* ordered SnS1.25Se0.75 in Cm, -1.5% biaxial strain in the (001) plane: PBEsol lattice constant a 12.57 Å, cell length b 7.438 Å, lattice parameter c 7.372 Å, mass density 5.070 g/cm³, average nearest-neighbor distance 2.600 Å, shortest Sn nearest-neighbour distance 2.567 Å
* A15 Ta3Ge: r2SCAN volume 17 Å3/atom
* HfZrTi2N4 in C2/m: r2SCAN lattice constant a 10.27 Å, cell length b 3.126 Å, lattice parameter c 5.416 Å, mass density 8.177 g/cm³, average nearest-neighbor distance 2.176 Å, conventional-cell β 100.1 deg
* rock-salt ScAs in Fm-3m: PBE VRH Poisson's ratio 0.238, polycrystalline longitudinal sound velocity 5.731 km/s, S-wave velocity of the polycrystalline material 3.359 km/s, Debye temperature Θ_D from the average sound velocity 403.9 K
* rocksalt indium mononitride, on the lattice of ScN: PET-MAD-S 1.6 (machine-learned potential) polycrystalline longitudinal sound velocity 7.460 km/s, S-wave velocity of the polycrystalline material 4.007 km/s, Debye temperature Θ_D from the average sound velocity 594.9 K [lab value: unstrained InN (P63mc): Debye temperature = 660 K (298 K)]
* Sn2GeTe3 in P-3m1, +2% biaxial strain in the (0001) plane: MACE-MPA-0 (machine-learned potential) volume 31 Å3/atom
* beta-tin Si in I41/amd, -1% biaxial strain in the (001) plane: PBEsol near-Fermi-level density of states (DOS, window half-width ≈ 0.2 eV) 0.351 states/eV per atom, average v_F 12.59 10⁵ m/s, average in-plane stress (tensile positive) -2.949 GPa
* ordered Hf0.5Zr0.5N in P4/mmm: SevenNet-l3i5 (machine-learned potential) (remark: without LO-TO splitting) highest optical phonon frequency at Γ 513 cm⁻¹